Computed values

MoOF$_{4}$* → MoOF$_{3}$* + F* on Mo(110) precovered with 14.3 Zn/nm², supercell area of 1.12 nm² by rev-vdW-DF2 (remark: this method missed its lab check on clean surfaces' barriers; DFT didn't follow the whole path; it binds differently on the clean surface) -> change in transition-state energy from the clean surface, with both energies relative to the gas 2.91 eV
SiH$_{3}$CH$_{3}$* → SiH$_{2}$CH$_{3}$* + H* on Co/Si-terminated CoSi(100) with 3.2 Me-amd per nm², 1.56 nm² cell, Me-amd: N,N'-dimethylacetamidinate by RPBE//rev-vdW-DF2 (remark: the layer has a lower arrangement that the search missed; the clean surface's cell may differ in width) -> change in transition-state energy from the clean surface, with both energies relative to the gas 1.90 eV
Ir(acac)(CO)$_{2}$* → Ir(acac)(CO)* + CO* on Ir(211) with 2.2 Si per nm² preadsorbed, 1.82 nm² cell, acac: acetylacetonate by r2SCAN+rVV10//rev-vdW-DF2 (remark: the same calculation in rev-vdW-DF2 missed its lab check on clean surfaces' barriers; it binds differently on the clean surface) -> change in transition-state energy from the clean surface, with both energies relative to the gas 1.12 eV
reaction Rh(C2H4)2(acac)* → Rh(CH3C(O)CHC(CH2)O)(C2H4)2* + H* on Rh(111) precovered with 15.9 Zn per nm², 1.57 nm² cell, acac: acetylacetonate by RPBE//rev-vdW-DF2 (remark: it binds differently on the clean surface) -> change in transition-state energy from the clean surface, with both energies relative to the gas 1.90 eV
the reaction CH3CH2OH* → CH2CH2OH* + H* on Ru(0001) precovered with 0.6 cymene per nm², 1.59 nm² cell, cymene: p-cymene by RPBE//rev-vdW-DF2 (remark: the clean surface's cell may differ in width) -> change in transition-state energy from the clean surface, with both energies relative to the gas 0.13 eV
reaction Co(iPr-dad)2* → Co(iPr-dad)* + iPr-dad* on Si-terminated CoSi2(111) precovered with 2.0 N(CH3)2 per nm², 1.49 nm² cell, iPr-dad: 1,4-diisopropyl-1,4-diazabutadiene by rev-vdW-DF2 (remark: this method missed its lab check on clean surfaces' barriers; the barrier may be too high, as the path starts above the reactants' lowest state; DFT didn't follow the whole path; it binds differently on the clean surface) -> change in transition-state energy from the clean surface, with both energies relative to the gas 1.41 eV